Calculated properties

| formula | symmetry | functional | result | experimental value |
|---|---|---|---|---|
| Ca1 O6 Rh2 Te1 | R3 | r2SCAN shifted to the HSE06 gap | long-wavelength index of refraction 2.81; high-frequency dielectric constant 7.92; n(589 nm) 3.20; long-wavelength birefringence 0.186; birefringence at 589 nm 0.269; direct optical absorption onset E_onset at 1 μm⁻¹ 2.52 eV | - |
| Fe5 O16 P4 | P-1 | r2SCAN+U shifted to the HSE06 gap | long-wavelength index of refraction 1.81; high-frequency dielectric constant 3.29; n(589 nm) 1.75; long-wavelength birefringence 0.098; birefringence at 589 nm 0.201; direct optical absorption onset E_onset at 1 μm⁻¹ 1.64 eV | - |
| Ag1 Al1 Te4 Zn2 | I-42m | r2SCAN+rVV10 shifted to the HSE06 gap | long-wavelength index of refraction 2.73; high-frequency dielectric constant 7.48; n(589 nm) 3.09; long-wavelength birefringence 0.006; birefringence at 589 nm 0.050; direct optical absorption onset E_onset at 1 μm⁻¹ 2.17 eV | - |
| hexagonal LiCdBO3 | - | r2SCAN shifted to the HSE06 gap | long-wavelength index of refraction 1.74; high-frequency dielectric constant 3.02; n(589 nm) 1.76; long-wavelength birefringence 0.055; birefringence at 589 nm 0.061; V-number 46 | - |
| BiGaO3 | Pmc21 | r2SCAN shifted to the HSE06 gap | long-wavelength index of refraction 2.23; high-frequency dielectric constant 4.96; n(589 nm) 2.30; long-wavelength birefringence 0.128; birefringence at 589 nm 0.144; V-number 24 | - |
| As2 O7 Rb4 | C2 | r2SCAN shifted to the HSE06 gap | long-wavelength index of refraction 1.62; high-frequency dielectric constant 2.62; n(589 nm) 1.64; long-wavelength birefringence 0.023; birefringence at 589 nm 0.023; V-number 54 | - |
| Mn1 Sb4 Se7 | Cm | r2SCAN+rVV10 shifted to the HSE06 gap | long-wavelength index of refraction 4.08; high-frequency dielectric constant 16.7; n(589 nm) 4.58; long-wavelength birefringence 0.935; birefringence at 589 nm 0.717; direct optical absorption onset E_onset at 1 μm⁻¹ 0.97 eV | - |
| Ba4 O9 Sb2 | P63/m | r2SCAN shifted to the HSE06 gap | long-wavelength index of refraction 1.85; high-frequency dielectric constant 3.41; n(589 nm) 1.87; long-wavelength birefringence 0.020; birefringence at 589 nm 0.020; V-number 42 | - |
| Fe2 Mn3 O24 P6 Ti1 | P1 | r2SCAN+U shifted to the HSE06 gap | long-wavelength index of refraction 1.91; high-frequency dielectric constant 3.65; n(589 nm) 2.09; long-wavelength birefringence 0.047; birefringence at 589 nm 0.230; direct optical absorption onset E_onset at 1 μm⁻¹ 2.32 eV | - |
| Li2 Na2 Np1 O4 | C2/m | r2SCAN shifted to the HSE06 gap | long-wavelength index of refraction 1.76; high-frequency dielectric constant 3.11; n(589 nm) 1.80; long-wavelength birefringence 0.101; birefringence at 589 nm 0.111; V-number 28 | - |
| O24 P6 Sb1 Ta3 | R3 | r2SCAN shifted to the HSE06 gap | long-wavelength index of refraction 1.77; high-frequency dielectric constant 3.15; n(589 nm) 1.81; long-wavelength birefringence 0.012; birefringence at 589 nm 0.014; V-number 25 | - |
| BaEr2CoO5 | Pnma | r2SCAN+U shifted to the HSE06 gap | long-wavelength index of refraction 2.01; high-frequency dielectric constant 4.06; n(589 nm) 2.05; long-wavelength birefringence 0.034; birefringence at 589 nm 0.039; V-number 36 | - |
| Br6 Pb1 Rb1 Sc1 | P-31c | r2SCAN+rVV10 shifted to the HSE06 gap | long-wavelength index of refraction 1.88; high-frequency dielectric constant 3.54; n(589 nm) 1.95; long-wavelength birefringence 0.070; birefringence at 589 nm 0.087; V-number 19 | - |
| Br6 K1 Pu1 Tl1 | P-31c | r2SCAN+rVV10 shifted to the HSE06 gap | long-wavelength index of refraction 1.96; high-frequency dielectric constant 3.85; n(589 nm) 2.05; long-wavelength birefringence 0.061; birefringence at 589 nm 0.234; direct optical absorption onset E_onset at 1 μm⁻¹ 1.70 eV | - |
| Br2 I1 Li6 N1 | C2/m | r2SCAN shifted to the HSE06 gap | long-wavelength index of refraction 1.84; high-frequency dielectric constant 3.40; n(589 nm) 1.90; long-wavelength birefringence 0.042; birefringence at 589 nm 0.047; V-number 19 | - |
| P1 S1 Sc1 Se3 | P-1 | r2SCAN+rVV10 shifted to the HSE06 gap | long-wavelength index of refraction 2.60; high-frequency dielectric constant 6.78; n(589 nm) 2.93; long-wavelength birefringence 0.316; birefringence at 589 nm 0.476; direct optical absorption onset E_onset at 1 μm⁻¹ 2.13 eV | - |
| Li5 P3 Ti1 | C2/c | r2SCAN shifted to the HSE06 gap | long-wavelength index of refraction 2.90; high-frequency dielectric constant 8.38; n(589 nm) 3.62; long-wavelength birefringence 0.047; birefringence at 589 nm 0.149; direct optical absorption onset E_onset at 1 μm⁻¹ 1.53 eV | - |
| Br5 Cs2 Tl1 | Pnma | r2SCAN+rVV10 shifted to the HSE06 gap | long-wavelength index of refraction 1.93; high-frequency dielectric constant 3.74; n(589 nm) 2.08; long-wavelength birefringence 0.059; birefringence at 589 nm 0.129; direct optical absorption onset E_onset at 1 μm⁻¹ 2.34 eV | - |
| melilite-type Ba2CoGe2O7 | - | r2SCAN+U shifted to the HSE06 gap | long-wavelength index of refraction 1.76; high-frequency dielectric constant 3.11; n(589 nm) 1.79; long-wavelength birefringence 0.025; birefringence at 589 nm 0.024; V-number 41 | - |
| O6 Rb1 Ru1 U1 | Imma | r2SCAN shifted to the HSE06 gap | long-wavelength index of refraction 2.45; high-frequency dielectric constant 6.01; n(589 nm) 2.91; long-wavelength birefringence 0.485; birefringence at 589 nm 1.034; direct optical absorption onset E_onset at 1 μm⁻¹ 2.42 eV | - |
| P2 S6 Te1 | R3 | r2SCAN+rVV10 shifted to the HSE06 gap | long-wavelength index of refraction 3.00; high-frequency dielectric constant 9.01; n(589 nm) 3.66; long-wavelength birefringence 0.378; birefringence at 589 nm 0.728; direct optical absorption onset E_onset at 1 μm⁻¹ 2.40 eV | - |
| O6 Pu2 Tl1 | P-31m | r2SCAN shifted to the HSE06 gap | long-wavelength index of refraction 2.65; high-frequency dielectric constant 7.03; n(589 nm) 3.63; long-wavelength birefringence 0.648; birefringence at 589 nm 1.474; direct optical absorption onset E_onset at 1 μm⁻¹ 1.98 eV | - |
| elpasolite Rb2KInF6 | - | r2SCAN shifted to the HSE06 gap | long-wavelength index of refraction 1.42; high-frequency dielectric constant 2.02; n(589 nm) 1.43; V-number 93; direct optical absorption onset E_onset at 1 μm⁻¹ 8.06 eV; calculated excess of the optical onset over the energy gap 0.54 eV | - |
| F8 Li1 Sr1 W1 | I-4 | r2SCAN+U shifted to the HSE06 gap | long-wavelength index of refraction 1.56; high-frequency dielectric constant 2.44; n(589 nm) 1.58; long-wavelength birefringence 0.049; birefringence at 589 nm 0.052; V-number 57 | - |
| C1 K2 Mn3 O11 V2 | P63/m | r2SCAN+U shifted to the HSE06 gap | long-wavelength index of refraction 1.94; high-frequency dielectric constant 3.75; n(589 nm) 2.01; long-wavelength birefringence 0.009; birefringence at 589 nm 0.006; V-number 15 | - |
| NH4BeF3 | P21/c | r2SCAN+rVV10 shifted to the HSE06 gap | long-wavelength index of refraction 1.36; high-frequency dielectric constant 1.84; n(589 nm) 1.36; long-wavelength birefringence 0.010; birefringence at 589 nm 0.010; V-number 120 | NH4BeF3 (phase not stated): refractive index = 1.34 (at 589 nm) |
| Br5 Mn1 Tl3 | I4/mcm | r2SCAN+U+rVV10 shifted to the HSE06 gap | long-wavelength index of refraction 2.17; high-frequency dielectric constant 4.70; n(589 nm) 2.27; long-wavelength birefringence 0.052; birefringence at 589 nm 0.067; V-number 16 | - |
| Ga3 P1 Se3 | Pmn21 | r2SCAN shifted to the HSE06 gap | long-wavelength index of refraction 2.70; high-frequency dielectric constant 7.30; n(589 nm) 2.96; long-wavelength birefringence 0.057; birefringence at 589 nm 0.038; direct optical absorption onset E_onset at 1 μm⁻¹ 2.11 eV | - |
| Ag4 F5 Li1 | I4 | r2SCAN shifted to the HSE06 gap | long-wavelength index of refraction 2.01; high-frequency dielectric constant 4.06; n(589 nm) 2.18; long-wavelength birefringence 0.034; birefringence at 589 nm 0.112; direct optical absorption onset E_onset at 1 μm⁻¹ 1.81 eV | - |
| CaSnO3 | I4/mcm | r2SCAN shifted to the HSE06 gap | long-wavelength index of refraction 1.90; high-frequency dielectric constant 3.63; n(589 nm) 1.94; long-wavelength birefringence 0.018; birefringence at 589 nm 0.016; V-number 36 | - |
| Mn2SiF8 | C2/m | r2SCAN+U shifted to the HSE06 gap | long-wavelength index of refraction 1.48; high-frequency dielectric constant 2.19; n(589 nm) 1.49; long-wavelength birefringence 0.018; birefringence at 589 nm 0.020; V-number 95 | - |
| fredrikssonite (Mg2MnO2(BO3)) | - | r2SCAN+U shifted to the HSE06 gap | long-wavelength index of refraction 1.83; high-frequency dielectric constant 3.33; n(589 nm) 1.87; long-wavelength birefringence 0.167; birefringence at 589 nm 0.196; V-number 22 | refractive index = 1.99 (fredrikssonite, at 589 nm, greatest principal value) |